First-principles data

crystal	space group	theory	result
Y2Cu5Be2Al3	C2/m	r2SCAN meta-GGA	ρ 5.55 g/cm^3; decomposition energy (negative if stable) 11 meV per atom; atomization energy per atom 4.22 eV/atom; Fermi-level density of states 0.38 per eV per atom
Hg10GeTcSe4S8(100) slab	Pc	r2SCAN+rVV10	surface formation energy 0.29 J/m²